{"compound": "Ir", "space_group": "Fm-3m", "system": "Re on Ir's site at the 1/2⟨110⟩ edge dislocation, Burgers vector 1/2⟨110⟩, line along ⟨112⟩, glide plane (111), one defect per 9.4 Å of line", "method": "GGA-PBEsol", "dNN(Re) in the bulk [Å]": 2.69, "Löwdin atomic charge on Re (bulk) [e]": 0.18}